Crystal & Symmetry & Case & Method & Remark & Result & experimental value \\
\hline
SeTe$_{2}$Zn$_{3}$ & Cc & - & derived from AMSET without the carriers' screening of phonons (r2SCAN's bands fitted to HSE06's, with spin-orbit coupling), and from the phonons' Boltzmann equation (r2SCAN+rVV10) & - & peak figure of merit with holes at 600 K for the lattice scaled from 300 K 0.144 & - \\
N$_{4}$Sc$_{4}$Zr & I4/m & - & r²SCAN & - & product of λ and the phonons' mean square energy in r2SCAN, with any correction for spin-orbit coupling 588 meV²; logarithmic mean energy of the phonons that couple 39.1 meV & - \\
Ca$_{2}$In$_{3}$Pd$_{4}$ & Cmce & - & r²SCAN & - & phonon-limited resistivity at 300 K along the best direction in r2SCAN 20.27 μΩ cm & - \\
Bi$_{3}$La$_{4}$ & I$\bar{4}$3d & - & r2SCAN+rVV10, at 300 K with vibrations & - & volume at 300 K with vibrations by r2SCAN 34.58 Å³ per atom & - \\
ZrO2 & P42/nmc & (102) surface & r2SCAN+rVV10 & - & surface energy 1.5 J/m² & ZrO2 (tetragonal, P42/nmc): mean surface energy 0.9 J/m² (powder, nanostructure, surface enthalpy, nanocrystalline, area from XRD crystallite size, oxide melt solution calorimetry) \\
Al$_{10}$O$_{16}$Zn & R3m & - & HSE & - & volume 9 Å³ per atom & - \\
Mg2Co2In & P4/mbm & - & r²SCAN & - & computed band gap 0.1 eV & - \\
GeLiO$_{4}$Rh(110) surface & Imma & - & r²SCAN & - & surface energy 1.3 J/m² & - \\
Ag$_{2}$O$_{7}$W$_{2}$ & P$\bar{1}$ & - & DD-r2SCANH with spin-orbit coupling & - & excess of the least direct gap over the band gap by DD-r2SCANH 0.08 eV & - \\
tetragonal CaO$_{3}$Ti & - & - & r2SCAN with the gap of HSE06, with independent particles & - & highest principal long-wave refractive index 2.23; energy of the single oscillator that stands for its dispersion 7.4 eV & - \\
La$_{2}$O$_{7}$Pt$_{2}$(331) surface & Fd$\bar{3}$m & - & r²SCAN & may be polar & surface energy 1.3 J/m² & - \\
kesterite Ag$_{2}$Se$_{4}$SiZn(110) surface & - & - & r²SCAN & - & surface energy 0.5 J/m² & - \\
Cd$_{2}$HgTe$_{3}$(13$\bar{3}$) surface & Cc & - & r2SCAN+rVV10 & - & surface energy 0.3 J/m² & - \\
Pd$_{2}$PrSn$_{4}$(101) surface & Pnma & - & r2SCAN+rVV10 & - & surface energy 0.9 J/m² & - \\
rhombohedral Bi2Te3 & R-3m & temperature: 600, bands: hse06, carriers: holes, doping: 19 & AMSET without the carriers' screening of phonons (r2SCAN's bands fitted to HSE06's, with spin-orbit coupling) & - & share of polar phonons in the pure crystal's scattering of holes at 600 K 76 %; rate at which polar phonons scatter holes in the pure crystal at 600 K 95.0 per ps; Seebeck coefficient with 10¹⁹ holes per cm³ at 600 K by AMSET 139 μV/K & - \\
Ag$_{2}$GaInO$_{4}$ & P$\bar{3}$m1 & - & AMSET (on r2SCAN's bands) & - & mobility of electrons in the photodiode 212.7 cm²/(V s); mobility of holes in the photodiode 11.6 cm²/(V s) & - \\
GeLiMgNa & F$\bar{4}$3m & - & r2SCAN+rVV10 & - & net magnetic moment 0.0 μB per atom & - \\
N$_{3}$SiV$_{4}$ & Cmcm & - & r²SCAN & - & volume 10 Å³ per atom & - \\
O$_{12}$Sc$_{6}$W & R$\bar{3}$ & - & r²SCAN & - & bulk modulus 181 GPa & - \\
Ca$_{2}$CuSi & R3m & - & r²SCAN & the magnetic order is undecided & net magnetic moment 0.1 μB per atom & - \\
O$_{6}$Rb$_{2}$TeTi & R3 & temperature: 300, carriers: holes, doping: 19 & r²SCAN & - & longitudinal modulus, as AMSET was given it 116 GPa & - \\
Nb4AlC3 & P63/mmc & - & r²SCAN & - & phonon-limited resistivity at 300 K along the best direction in r2SCAN, with any correction for spin-orbit coupling 34.02 μΩ cm & - \\
InPSZn & R3m & - & HSE & - & computed least direct gap 1.70 eV & - \\
Heusler Ni2MnSb & Fm-3m & - & r²SCAN & - & shear modulus 29 GPa; Young's modulus 82 GPa & - \\
Mg3CdS4 & Pmn21 & - & r²SCAN & - & density 2.79 g/cm³; energy above competing phases 17 meV/atom; cohesive energy 3.70 eV/atom & - \\
Sb8Se3S9 & P-1 & - & r²SCAN & - & computed Kane energy of the transition across the least direct gap 0.00 eV & - \\
Ga3VO7 & R3m & - & r²SCAN & - & density 4.73 g/cm³; energy above competing phases 22 meV/atom; cohesive energy 5.21 eV/atom & - \\
HfZr4O & Cc & - & r²SCAN & - & density 7.85 g/cm³; cohesive energy 6.31 eV/atom; states at Fermi level 0.504 per eV per atom & - \\
AuKSe & Cmcm & - & r2SCAN+rVV10 & - & bulk modulus 20 GPa & - \\
MnP-type AsV & Pnma & - & GGA-PBEsol & - & density 7.11 g/cm³; energy above competing phases -7 meV/atom; states at Fermi level 0.46 per eV per atom & density 6.28 g/cm³ \\
RuIr2Te6 & C2/m & (201) surface & r²SCAN & - & work function 4.9 eV & - \\
InS$_{3}$Sc & Cmc2$_{1}$ & - & Boltzmann equation in r2SCAN+rVV10 & - & share of the lattice thermal conductivity that is tunnelling between modes at 300 K by the Boltzmann equation in r2SCAN 2.24 %; ratio of the best direction's lattice thermal conductivity to the worst's at 300 K by the Boltzmann equation in r2SCAN 6.01; lattice thermal conductivity in its worst direction at 300 K by the Boltzmann equation in r2SCAN 1.39 W/(m K); mean width of the phonons, as a share of their frequency, at 300 K by the Boltzmann equation in r2SCAN 1.80 %; mean lattice thermal conductivity at 300 K by the Boltzmann equation in r2SCAN 5.23 W/(m K) & - \\